Calculated properties

| compound | system | theory | remark | ΔrH(298 K) [eV] |
|---|---|---|---|---|
| reaction Mo((CH3)3CN)2(N(CH3)2)2(g) + 5 chd(g) → Mo(s) + 5 cyclo[CH2CH2CH2CH2CHCH](g) + 2 CH3C(CH2)CH3(g) + 4 HCN(g) | chd: 1,3-cyclohexadiene | ωB97M(2) with measured sublimation enthalpies | the same calculation in ωB97M-V missed its lab check | 0.28 |
| reaction Rh(hfac)(CO)2(g) + 4 O3(g) + 1/2 H2(g) → Rh(s) + CF3CHO(g) + CF2O(g) + 2 CO2(g) + 2 CO(g) + 4 O2(g) + HF(g) | hfac: hexafluoroacetylacetonate | ωB97M-V with measured sublimation enthalpies | this method missed its lab check | -15.89 |
| reaction Ru(acac)2(CO)2(g) + 19/3 O3(g) → Ru(s) + 6 CO2(g) + 6 CO(g) + 7 H2O(g) | acac: acetylacetonate | CCSD(T) with measured sublimation enthalpies | - | -47.48 |
| reaction IrCp(CO)2(g) + 1/4 CH3OH(g) → Ir(s) + CpH(g) + 9/4 CO(g) | - | CCSD(T) with measured sublimation enthalpies | - | 1.19 |